ordered Cd0.5Mg0.5Se [P3m1] was studied in DFT-PBE, where its harmonic average of the effective mass of holes over crystal directions equals 0.351 m₀.
intermetallic Fe4Pd [R-3m] was studied in EAM (force field), where its elastic constant C44 equals 60.67 GPa, its polycrystalline Poisson's ratio ν (Hill average) equals 0.328, its polycrystalline P-wave velocity equals 5.558 km s⁻¹, its aggregate shear-wave velocity V_S equals 2.813 km s⁻¹ and its θ_D from the mean sound velocity equals 408.0 K.
TiSiC2 [P3m1] ((11-20) biaxial strain, ε = -0.8%) was studied in DFT (LDA), where its E_strained − E_unstrained equals 1.402 meV per atom and its average in-plane stress (tensile positive) equals -2.394 GPa.
aluminum lutetium oxide (AlLuO3) [P3m1] was studied in SevenNet-l3i5+D3(BJ) (machine-learned potential), where its enthalpy of formation equals -3.19 eV per atom.
Within DFT-r2SCAN, 4H-gold [P63/mmc] (remark: without LO-TO splitting) is found to have a highest Γ-point phonon frequency of 135 cm^-1.
Within PBE+D3(BJ), Sb2STe2 [R3m] (at 1.5 GPa) is found to have a frequency of the lowest Γ-point optical mode (negative values denote imaginary frequencies) of 55.96 cm^-1.
Within revTPSS, Sr2HfNbO6 [I4/m] (remark: doubtful: it includes the strain energy of another functional's geometry) is found to have an enthalpy of formation of -3.04 eV per atom.
Within DFT (LDA), LN [C2/m] (uniaxial [010] strain of +0.5%) (remark: doubtful) is found to have an effective mass of electrons of 3.53 m₀.